First-principles data

ordered ScTa0.5Nb0.5O4 (Cm, no. 8) by MACE-MPA-0 (machine-learned potential) (remark: doubtful: the cell and its end members may not have kept one structure) -> energy of mixing from ScTaO4 and ScNbO4 in the Cmc21 structure 3.107 meV/atom